Calculated properties

Task: estimate the DFT-LDA result for wz-GaN with a cation-site Nd concentration of 25% (cell and ions relaxed to zero stress, single Ga36Nd12N48 SQS cell) (remark: the same calculation in r2SCAN+rVV10 missed its lab check).
Answer: ε∞ (E ⊥ c) 6.86 and high-frequency dielectric constant parallel to the c axis 6.87